{"formula": "Ra3Re2O9", "sg": "R-3m", "xc": "DFT-r2SCAN", "mean Bader basin volume (Ra) [Å³]": 24.3, "mean Bader basin volume (Re) [Å³]": 9.7, "mean Bader basin volume (O) [Å³]": 12.8}
{"formula": "RaSrMnAmO6", "sg": "F-43m", "xc": "r2SCAN+U", "net magnetic moment [μB per atom]": 0.00}
{"formula": "SbP5", "sg": "P2_1/m", "xc": "DFT-r2SCAN", "interband ε2 (0.5 eV)": 1.9, "interband ε2 (0.75 eV)": 3.4, "interband ε2 (1 eV)": 4.4, "interband ε2 (1.25 eV)": 8.1, "interband ε2 (1.5 eV)": 14, "interband ε2 (2 eV)": 21}
{"formula": "TlMnCr2O8", "sg": "C2/m", "xc": "r2SCAN+U", "hole mass (at 6° from the normal to the bc plane) [m_e]": 5.6, "hole mass (along b) [m_e]": 15, "hole mass (at 6° from c) [m_e]": 36}
{"formula": "RbLi6TaO6", "sg": "R-3m", "xc": "DFT-r2SCAN", "elastic constant (C11) [GPa]": 186, "elastic constant (C12) [GPa]": 70.1, "elastic constant (C13) [GPa]": 44.7, "elastic constant (C33) [GPa]": 228, "elastic constant (C44) [GPa]": 63.7, "elastic constant (C14) [GPa]": 16.9}
{"formula": "Ti3Co2Al", "sg": "P4/mmm", "xc": "DFT-r2SCAN", "plasma frequency [eV]": 2.65, "rms Fermi velocity [×10⁵ m/s]": 2.59, "resistivity times mean free path [×10⁻¹⁶ Ω m²]": 19.9, "lowest plasma frequency [eV]": 2.48, "highest plasma frequency [eV]": 2.74, "resistivity times mean free path along best axis [×10⁻¹⁶ Ω m²]": 18.6}
{"formula": "Ni5Zn3", "sg": "Cmmm", "xc": "DFT-r2SCAN", "absorption of a small sphere in water (400 to 700 nm) [μm²/μm³]": 21, "absorption of a small sphere in water (700 to 1350 nm) [μm²/μm³]": 3.9}
{"formula": "Rb3CeU2S6", "sg": "C2/m", "xc": "r2SCAN+rVV10", "nearest neighbours (U–S) [Å]": 2.84, "nearest neighbours (Ce–S) [Å]": 2.88, "nearest neighbours (Rb–S) [Å]": 3.31}
{"formula": "Zr3Cu4Sn4", "sg": "I-42m", "xc": "DFT-r2SCAN", "electrons per atom (filled shells, Sn 5p)": 3.1, "band centre from the Fermi level (filled shells, Sn 5p) [eV]": -2.52}
{"formula": "Ti6CoTe2", "sg": "P-62m", "xc": "DFT-r2SCAN", "field gradient Vzz (Co) [×10²¹ V/m²]": 5.76, "field gradient's asymmetry (Co)": 0.00, "quadrupole coupling size (Co) [MHz]": 58.5, "highest NQR line (Co) [MHz]": 12.5, "field gradient Vzz (Te) [×10²¹ V/m²]": -5.57, "field gradient's asymmetry (Te)": 0.00}
{"formula": "ThCo2Ge2", "sg": "I4/mmm", "xc": "DFT-r2SCAN", "colour CIELAB (L*)": 71, "colour CIELAB (a*)": -2, "colour CIELAB (b*)": 1, "colour CIELAB (C*)": 2}
{"formula": "ZnCr2F12", "sg": "P-1", "xc": "r2SCAN+U+rVV10", "elastic constant (C44) [GPa]": 19.0, "elastic constant (C55) [GPa]": 20.8, "elastic constant (C66) [GPa]": 19.1, "elastic constant (C14) [GPa]": 3.1, "elastic constant (C15) [GPa]": -2.3, "elastic constant (C16) [GPa]": 1.2}